{"formula": "hydroxylated monoclinic HfO2(-111), with 2.3 terminal OH and 2.3 bridging OH per nm²", "case": "reaction MoF6 → MoF5* + F*, 1.31 nm² cell, gas at 10 Pa", "xc": "transition-state theory on rev-vdW-DF2//r2SCAN+rVV10", "remark": "this method missed its lab check on sticking probabilities; a higher saddle may lie on the way; an unconfirmed saddle; from a constrained structure, not a true saddle; includes a rearrangement of the surface; other bonds change too; the adsorbed and transition states count from slightly different forms of the surface; the adsorbed molecule has a nearly broken bond", "log10 of the rate constant from the adsorbed state in s⁻¹ at 250 °C": 6.5}